With r2SCAN+rVV10, we obtain for charge-compensated Ca-doped tetragonal ZrO2 (P42/nmc) with Ca on 6.25% of cation sites and vacancies on 3.12% of O sites (clamped to the polar phase's (001) plane at -2% biaxial strain, in its own lowest orientation, one quasi-random Zr30Ca2O62 cell) (remark: not checked against measurements) a mean optical dielectric constant of 4.97.

With rev-vdW-DF2, we obtain for one In atom on a free-standing 1H-TaS2 sheet with an isolated Ta vacancy (remark: not checked against measurements; a trap on the path costs more to leave; the highest hop lies on one face, not in the crossing) a through-sheet diffusion barrier from where the atom lands of 0.14 eV.

With r2SCAN + spin-orbit coupling + a Boltzmann size-effect model, we obtain for D022 Al3Hf (averaged over orientations, single crystal with fully diffuse surfaces, D022 structure) (remark: not checked against measurements; its bulk resistivity comes from a calculation that missed its lab check) a 295 K resistivity of a square nanowire, 5 nm × 5 nm cross-section of 39.0 micro-ohm cm, a 295 K resistivity of a square nanowire, 10 nm × 10 nm cross-section of 24.2 micro-ohm cm, a 295 K resistivity of a square nanowire, 20 nm × 20 nm cross-section of 16.6 micro-ohm cm and a 295 K resistivity of a square nanowire, 50 nm × 50 nm cross-section of 12.2 micro-ohm cm.

Calculations on substitutional silicon (Si_Ga) with additional hydrogen near the a-Al2O3/a-InGaZnO4 heterointerface (2.1 Å into the amorphous InGaZnO4 from interface 1) with HSE06 (remark: one site in one model) yield a net spin moment, q = +2 of 0.00 μB.

With DD-RSH-CAM, we obtain for Se on C's site in C (space group Fd-3m) a d_NN(Se–C) at q = -1 of 1.82 angstrom and a Se displacement from the ideal lattice site, charge state -1 of 0.28 angstrom.

Calculations on As incorporated on the In sublattice in cubic indium phosphide (space group F-43m, cubic) (neutral, 1e20 defects/cm³) with PBEsol (partly with r2SCAN force constants) + T-matrix and Boltzmann transport (remark: the same calculation in r2SCAN missed its lab check; from a small supercell, whose images affect the defect strongly) yield a 300 K lattice thermal conductivity with phonon MFPs boundary-limited to 20 nm of 3.31 W m⁻¹ K⁻¹, a 300 K lattice thermal conductivity with phonon MFPs boundary-limited to 100 nm of 6.12 W m⁻¹ K⁻¹ and a 300 K lattice thermal conductivity with phonon MFPs boundary-limited to 1000 nm of 9.49 W m⁻¹ K⁻¹.

With ωB97M-V/SMD//B3LYP-D4, we obtain for the aqueous-phase oxidation of SiH2F-SiH3 (a model cluster for silicon) by HO2⁻ at the Si-Si bond (3 further explicit waters, etchant at 1 mol/L, multistep oxidation) (remark: this method missed its lab check; no saddle was found, so a constrained structure stands in for it; in ωB97M-V/SMD it lies below a neighboring minimum, so is no barrier from that side) a ΔG_TS1 relative to the sum of the isolated reactants (Si–O bond making, T = 25 °C) of 12.4 kJ mol⁻¹.

Calculations on AlCl3/RuAl(100) (Al-terminated) with detailed balance with unit sticking on rev-vdW-DF2 (remark: this method missed its lab check on binding energies) yield a log10 of the desorption rate constant in s⁻¹ at 200 °C of -9.3, a log10 of the desorption rate constant in s⁻¹ at 300 °C of -4.8 and a log10 of the desorption rate constant in s⁻¹ at 400 °C of -1.6.

With PBEsol, we obtain for monoclinic P21/c ZrO2 (clamped to the polar phase's (001) plane at +2% biaxial strain, in its own lowest orientation) (remark: not checked against measurements) a shortest pseudocubic lattice parameter of 5.147 angstrom, a second-longest pseudocubic lattice parameter of 5.152 angstrom and a maximum pseudocubic lattice parameter of 5.362 angstrom.

Calculations on the elementary step SiHI2* + * → SiI2* + H* on TaSi2(10-12) with Si termination with optB88-vdW//rev-vdW-DF2 (remark: the same calculation in rev-vdW-DF2 missed its lab check) yield an energy barrier for the surface reaction from the adsorbed initial state of 0.25 eV.

With LAK, we obtain for Rh6Sn5B2 (space group P-62m) (r2SCAN structure) an average Fermi velocity of 5.89 ×10⁵ m/s.

With optB88-vdW//rev-vdW-DF2, we obtain for the CH3NH* → CH2NH* + H* step on the Si-terminated IrSi(011) slab (axes b < a < c) (remark: the same calculation in rev-vdW-DF2 missed its lab check) an energy barrier for the surface reaction from the adsorbed initial state of 0.86 eV.

Calculations on a Si atom (in ClH2Si; bonded to 2 H and Cl, and to O of the surface) of the adsorbed product of the step O-H* + SiH2Cl2 → O-SiH2Cl* + HCl on hydroxylated α-Al2O3(0001) (15.3 bridging OH/nm²) (coverage 0.73 per nm²) with PBEsol ΔSCF on r2SCAN+rVV10 geometries (remark: not checked against measurements; the product may have lower forms) yield a Si 2p3/2 core-electron binding energy shift (ΔCEBE) from Si attached to 2 H and 2 Cl in an isolated SiH2Cl2 molecule of -2.49 eV.

With HSE06-D3//r2SCAN+rVV10, we obtain for MeNH2 adsorbed on Si(100)-(2×1), with one OH and one H on each dimer, and every OH on the same side of the row (coverage 0.85 per nm², intact) (remark: not checked against measurements) an adsorption energy E_ads (negative = exothermic) of -0.80 eV.

With PBEsol + defect scattering theory, we obtain for Ru on Al's site in Al3Zr (space group I4/mmm) (the 4c Al site, D023 structure) (remark: not checked against measurements) a Tr(Δρ_0)/(3c) (c → 0) of 49.1 μΩ cm per at.%.

With HSE06 ΔSCF on r2SCAN+rVV10 geometries, we obtain for a surface O atom (bonded to 3 Hf; 3.9 Å below the adsorbate-free surface's top heavy atom) beside intact adsorbed Sn(NMe2)4 on a-HfO2 with OH coverage of 6.7 nm⁻² (coverage 0.84 per nm²) (remark: its lab check passed, but had no case like this; one small patch, and a learned potential made the glass; at best metastable, as a reacted form is lower; a bond of the surface opens) an E_B(O 1s) (adsorbate-free surface E_vac = 0, calibrated to one experimental line) of 534.29 eV and a binding energy offset of the oxygen 1s photoemission peak from the substrate's own peak of -0.06 eV.